{"formula": "monoclinic YSbS3(010)", "sg": "P2_1/m", "case": "8.1 Å film", "xc": "HSE06 hybrid DFT", "surface energy per unit area [J m-2]": 0.44}
{"formula": "triclinic La2Si2O7", "sg": "P1", "case": "F_O (site 11 of 14), 1 in 28", "xc": "r2SCAN meta-GGA", "remark": "doubtful: two programs disagree under PBEsol", "total spin magnetic moment of the cell [μ_B]": 0.334}
{"formula": "hexagonal Ta2MoCrN4", "sg": "P-6m2", "xc": "DFT (PBEsol)", "K0 [GPa]": 356}
{"formula": "tetragonal Rb2TeBr4I2", "sg": "I4/m", "case": "neutral Te_I, 36-atom cell, from the pure elements", "xc": "r2SCAN meta-GGA", "formation enthalpy [eV]": 2.03}
{"formula": "orthorhombic Co2PtNi3", "sg": "Amm2", "xc": "DFT (PBEsol)", "D(E) averaged from about 0.4 eV below to about 0.4 eV above EF [states/eV per atom]": 1.209, "spin polarization P close to the Fermi level [%]": -64.70, "maximum atom-resolved spin moment [μ_B]": 1.836}
{"formula": "tetragonal Mg3MnO4", "sg": "I4/mmm", "xc": "HSE06 hybrid DFT", "remark": "not the ground state", "maximum atom-resolved spin moment [μ_B]": 4.380}
{"formula": "cubic PdAgZnIn(110)", "sg": "F-43m", "case": "9.0 Å film", "xc": "HSE06 hybrid DFT", "D(E) averaged from about 0.2 eV below to about 0.2 eV above EF [states/eV per atom]": 0.303}
{"formula": "monoclinic Ti4RuNi3Si4", "sg": "Pm", "case": "neutral Si_Ti (site 2 of 4), 24-atom cell", "xc": "r2SCAN meta-GGA", "D(E) averaged from about 0.4 eV below to about 0.4 eV above EF [states/eV per atom]": 0.580}
{"formula": "monoclinic BaTiO3", "sg": "P2_1/m", "case": "Y_Ba, 1 in 6", "xc": "DD-r2SCANH", "calculated largest gap near EF [eV]": 3.647, "calculated occupied-unoccupied gap [eV]": 3.091, "total spin magnetic moment of the cell [μ_B]": 1, "maximum atom-resolved spin moment [μ_B]": 0.649, "experimental value": "undoped BaTiO3 (tetragonal, P4mm): band gap = 3.3 eV"}
{"formula": "L21 NbRu2Al", "xc": "LDA+SOC", "D(E) averaged from about 0.4 eV below to about 0.4 eV above EF [states/eV per atom]": 0.141}
{"formula": "orthorhombic SrPbGeSe4", "sg": "Ama2", "xc": "r2SCAN meta-GGA", "cell volume per atom [Å^3/atom]": 29.2}
{"formula": "hexagonal CaPd4Al6", "sg": "P-6m2", "case": "Pt_Pd (9-fold site), 1 in 12", "xc": "DFT (PBEsol)", "D(E) averaged from about 0.4 eV below to about 0.4 eV above EF [states/eV per atom]": 0.356}
{"formula": "tetragonal Ga6Sn(100)", "sg": "P4/nbm", "case": "8.6 Å film", "xc": "DFT (PBEsol)", "vacuum work function [eV]": 4.08}
{"formula": "monoclinic Ti5Nb3C2N6", "sg": "Pm", "case": "neutral V_Nb (next to 1 C and 5 N), 32-atom cell, from the pure elements", "xc": "DFT (PBEsol)", "formation enthalpy [eV]": 2.80}
{"formula": "pyrite-type PtN2", "case": "Ge_N, 1 in 16", "xc": "r2SCAN meta-GGA", "remark": "doubtful: the moment doesn't fit the electron count, so bands are partly filled on this k-mesh", "total spin magnetic moment of the cell [μ_B]": 0.718, "maximum atom-resolved spin moment [μ_B]": 0.187}
{"formula": "rhombohedral PtNi2Si3(11-20)", "sg": "R3m", "case": "5.6 Å film", "xc": "r2SCAN meta-GGA", "remark": "doubtful: the cells may differ in a second way, such as a distortion that only some of them made, so their differences needn't come from the stated change", "vacuum work function [eV]": 4.93}
{"formula": "orthorhombic CsCu5Se3(100)", "sg": "Pmma", "case": "14.9 Å film", "xc": "HSE06 hybrid DFT", "electron affinity [eV]": 3.94}
{"formula": "orthorhombic Ta5Ru6Cu(001)", "sg": "Immm", "case": "19.7 Å film", "xc": "HSE06 hybrid DFT", "calculated bandgap energy [eV]": 0.00}
{"formula": "monoclinic MoW2Mn6Si3", "sg": "C2/m", "xc": "DFT-LDA", "remark": "doubtful: it includes the strain energy of another functional's geometry", "formation energy referenced to the P4/mmm phases of WMn2Si and MoMn2Si [meV atom⁻¹]": 0.304}
{"formula": "B20 PdAl(110)", "case": "3.4 Å film", "xc": "DFT (PBEsol)", "remark": "doubtful", "D(E) averaged from about 0.2 eV below to about 0.2 eV above EF [states/eV per atom]": 0.591}
{"formula": "Ba2LaZrO6", "sg": "C2/m", "case": "neutral Zr-on-Ba antisite, 30-atom cell", "xc": "HSE12s", "D(E) averaged from about 0.4 eV below to about 0.4 eV above EF [states/eV per atom]": 0.508}
{"formula": "tetragonal HfTaSi(001)", "sg": "I4/mmm", "case": "7.2 Å film", "xc": "r2SCAN meta-GGA", "mean nearest-neighbour distance [Å]": 2.720, "height difference between the highest and lowest nuclei in the film [Å]": 4.716, "minimum nearest-neighbour distance [Å]": 2.704}
{"formula": "Zn3Ga5", "sg": "R-3m", "xc": "r2SCAN meta-GGA", "D(E) averaged from about 0.4 eV below to about 0.4 eV above EF [states/eV per atom]": 0.340}
{"formula": "tetragonal SrRuGa(101)", "sg": "P4/nmm", "case": "15.1 Å film", "xc": "optB88-vdW", "vacuum work function [eV]": 3.88}
{"formula": "monoclinic Ta5S8", "sg": "C2/m", "xc": "r2SCAN meta-GGA", "cell volume per atom [Å^3/atom]": 18.5}
{"formula": "tetragonal Nb4O5", "sg": "P4_2/nmc", "xc": "OFR2", "D(E) averaged from about 0.4 eV below to about 0.4 eV above EF [states/eV per atom]": 0.318}
{"formula": "orthorhombic Ce4CuPt3In2", "sg": "Amm2", "xc": "PET-OMat-S (machine-learned potential)", "cell volume per atom [Å^3/atom]": 23.1}
{"formula": "triclinic MnAs2F12", "sg": "P-1", "xc": "r2SCAN+rVV10", "maximum atom-resolved spin moment [μ_B]": 4.445}
{"formula": "cubic WO2(110)", "sg": "Fm-3m", "case": "13.8 Å film", "xc": "vdW-DF3-opt2", "vacuum work function [eV]": 4.29, "experimental value": "WO2 (P21/c): work function = 4.95 eV"}
{"formula": "Mg3Zn3S5Se", "sg": "Cm", "case": "(010) surface, 5.9 Å film", "xc": "DFT (PBEsol)", "electron affinity [eV]": 3.31}
{"formula": "tetragonal Y2IrPt3Al4", "sg": "P-4m2", "case": "Ta_Y, 1 in 8", "xc": "PET-OMat-S (machine-learned potential)", "substitutional energy [eV]": 3.10}
{"formula": "hexagonal CoCu3", "sg": "P-6m2", "xc": "DFT (PBEsol)", "D(E) averaged from about 0.2 eV below to about 0.2 eV above EF [states/eV per atom]": 0.638, "⟨vF⟩ [10⁵ m/s]": 4.425, "spin polarization P close to the Fermi level [%]": -46.18, "Voigt–Reuss–Hill shear modulus [GPa]": 65.53, "Hill-averaged Young's modulus [GPa]": 175.4, "elastic constant C11 [GPa]": 287.1}